First-principles data

Crystal, Case, Functional, Remark, Net s spin on the atom (in its PAW sphere) [electrons], Net p spin on the atom (in its PAW sphere) [electrons], Net d spin on the atom (in its PAW sphere) [electrons]
amorphous InGaZnO4 (cooled at 270 K/ps), "Zn atom (neighbours O at 1.86, 2.02, 2.11 and 2.18 Å; H at 1.68 Å; nearest metal Zn at 2.71 Å; 1.68 Å from the defect) at interstitial H (charge 0; as H on metal; nearest metals Zn at 1.7 Å, Zn at 1.7 Å, Zn at 2.6 Å, Zn at 2.7 Å and Zn at 3.0 Å)", HSE06 on r²SCAN geometries, a learned potential made the glass; this form is never the stable one in HSE06, -0.003, -0.005, 0.072